Computed values

Within r2SCAN meta-GGA, La7GdO12 [I212121] is found to have a calculated E_gap of 3.93 eV.
The (001) surface plane of PrY3S6 [P2_1/m] (top layer S, then YS, from the bulk band edges) was studied in HSE06 hybrid DFT (remark: 4f levels left out), where its electron affinity χ equals 3.68 eV.
The (150) surface plane of Bi2OS2 [Cmc2_1] (top layer BiS, then Bi, from the bulk band edges) was studied in r2SCAN meta-GGA, where its electron affinity χ equals 3.39 eV.
The (101) surface plane of Nb9Ni4Ge [I4/mcm] (top layer a half-occupied layer of Nb, then Ni, Nb, Nb, NbGe, Nb, Nb, Ni, 2 Nb, 2 Ni, 2 Nb, Ni, Nb, Nb, NbGe, Nb, Nb, Ni, 2 Nb and 2 Ni and, on the other side, top layer a half-occupied layer of Nb, then 2 Ni, 2 Nb, Ni, Nb, Nb, NbGe, Nb, Nb, Ni, 2 Nb, 2 Ni, 2 Nb and Ni) was studied in r2SCAN meta-GGA, where its mean surface excess energy per unit area equals 2.52 J/m² and its average isotropic surface stress (positive = tensile) equals 2.3 N/m.
Within r2SCAN meta-GGA, the (10-11) surface of Sr3GaRhO6 [R-3c] (ending in half a plane of Rh over O, from the bulk band edges) is found to have an E_vac − E_VBM of 4.35 eV.
The (010) surface plane of La2GaN3 [C2/c] (top layer a half-occupied layer of Ga4N2, then La2N3) was studied in r2SCAN meta-GGA, where its displacement of surface gallium atoms away from the middle of the slab equals -0.26 Å and its displacement of surface nitrogen atoms away from the middle of the slab equals 0.04 Å.
The (110) surface plane of Cr3Co [Pm-3n] (top layer Cr, then Cr and Co) was studied in r2SCAN meta-GGA, where its vacuum work function equals 4.21 eV.
The (110) surface of pseudowollastonite-type SrGeO3 [C2/c] (ending in half a plane of SrO2 over O, from the bulk band edges) was studied in r2SCAN meta-GGA, where its E_vac − E_VBM equals 6.20 eV.
The (11-20) surface of RbIO3 [R3m] (ending in O over RbIO) was studied in r2SCAN meta-GGA, where its displacement of surface oxygen atoms away from the middle of the slab equals -0.34 Å.
Within r²SCAN with HSE06 band edges, O vacancy in Cs5BiMo4O16 [C2/c] (site 8f at 0.0 0.08 0.58) (remark: further charges may be stable) is found to have an E(+2/+1) - E_VBM of 3.03 eV, an E_CBM - E(+2/+1) of 1.84 eV, an E(+1/0) - E_VBM of 3.48 eV and an E_CBM - E(+1/0) of 1.39 eV.
The (010) surface of LiSm2OsO6 [P21/c] (ending in O over O, from the bulk band edges) was studied in HSE06 hybrid DFT (remark: 4f levels left out), where its electron affinity χ equals 3.88 eV.
Within r2SCAN meta-GGA, the (100) surface plane of CsCl-type YbRh (top layer a half-occupied layer of Yb, then Rh) is found to have a half the trace of the surface stress tensor (tensile positive) of 2.7 N/m.